We ran r²SCAN on substitutional Cu on the Ga site at the P-core 30° Shockley partial in GaP [F-43m, No. 216] (Burgers vector 1/6⟨112⟩, line along ⟨110⟩, glide plane (111), core structure: glide set, with its core atoms paired along the line, one defect per 15.4 Å of line) and found that its d_min(Cu–X) in bulk, X = any neighboring atom, charge state -2 is 2.26 angstrom and its Löwdin charge of Cu in the bulk, charge state -2 is 0.78 e.